Computed values

Formula  Space group  Theory  Remark  Magnetic moment per atom [μ_B/atom]
tetragonal Na<sub>2</sub>W<sub>2</sub>O<sub>5</sub>N  No. 123  r2SCAN  -  0.00
orthorhombic CaRuO<sub>4</sub>  No. 60  r2SCAN  -  0.00
rhombohedral GdScN<sub>2</sub>  No. 166  r2SCAN  the magnetic order is undecided  1.75
monoclinic tantalum dioxide (TaO<sub>2</sub>)  No. 12  r2SCAN+rVV10  -  0.00
hexagonal YSc<sub>2</sub>Ti<sub>3</sub>B<sub>12</sub>  No. 191  r2SCAN  -  0.00
hexagonal Zr<sub>6</sub>SiB<sub>11</sub>  No. 189  r2SCAN  -  0.00
CuAu-ordered Ga<sub>0.5</sub>Al<sub>0.5</sub>As  No. 115  r2SCAN  -  0.00
rhombohedral Li<sub>6</sub>Mg<sub>2</sub>SnSe<sub>6</sub>  No. 148  r2SCAN  -  0.00
orthorhombic CdIn<sub>2</sub>GeN<sub>4</sub>  No. 31  r2SCAN  -  0.00
chalcopyrite magnesium silicon arsenide  No. 122  HSE06  -  0.00
orthorhombic PdSn<sub>4</sub>  No. 68  r2SCAN  -  0.00
triclinic C<sub>22</sub>H<sub>3</sub>  No. 2  r2SCAN+rVV10  -  0.00